Calculations on a surface Cu atom (bonded to 9 Cu, and to 2 C of the adsorbate; 0.2 Å above the adsorbate-free surface's top heavy atom) beside intact adsorbed tricarbonyl(1,3-cyclohexadiene)ruthenium on bare Cu(111) (coverage 1.14 per nm²) with PBEsol ΔSCF on r²SCAN+rVV10 geometries (remark: its lab check passed, but had no case like this; partly dissociated, with a bond stretched by over 18%; at best metastable, as a reacted form is lower) yield an EB(Cu 2p3/2) (EF = 0, calibrated to one experimental line) of 932.64 eV and an EB(Cu 2p3/2) − EB(substrate Cu 2p3/2) of -0.17 eV.